Calculated properties

RPBE gives MnFePd6 in P4/mmm (+0.75% biaxial strain in the (001) plane) a magnetic moment per atom of 1.1 Bohr magnetons per atom.
DFT (PBE) predicts that Sr2RuHfO6 in P4/mmm, no. 123 has a mean density of states in a window of roughly ±0.2 eV centred on E_F of 0.286 states/eV per atom.
DFT (PBE) predicts that Na2AlBC2 in P-6m2 (at 2 GPa) has an atomic volume of 12 Å^3/atom.
DFT (PBE) gives Fe3Pt2Pd3 in P-4m2, no. 115 (on the lattice of Fe3Pt2Ni3) a mean density of states in a window of roughly ±0.2 eV centred on E_F of 0.867 states/eV per atom, a spin polarization near the Fermi level of -39.82 % and a largest atomic spin magnetic moment of 2.841 μ_B.